Calculated properties

When KMgZnCl5 in C2/c is calculated with r2SCAN+rVV10 shifted to the HSE06 gap, the refractive index for 589 nm light polarised at an angle of 3° to the a-axis is 1.69, the refractive index nb at 589 nm is 1.70 and the refractive index at 589 nm for light polarized nearly perpendicular to the ab plane is 1.71. We ran r2SCAN on Sc8O3N5 in R-3m, rhombohedral and found that its L* is 61, its a* (CIELAB colour) is 43, its CIELAB b* is 55 and its chroma (C*ab) is 70. When Hg2In2ClF in Pmc21, orthorhombic is calculated with r2SCAN+rVV10, the free-carrier plasma frequency is 1.86 eV, the rms band velocity at the Fermi level is 6.26 ×10⁵ m/s, the figure of merit ρ0λ is 94.9 ×10⁻¹⁶ Ω m², the lowest plasma frequency ωp is 0.54 eV, the ωp,max is 2.81 eV and the ρλ product along the best axis is 43.0 ×10⁻¹⁶ Ω m². When Rb3SeS4 in C2/m is calculated with r2SCAN+rVV10, the calculated Eg is 0.00 eV.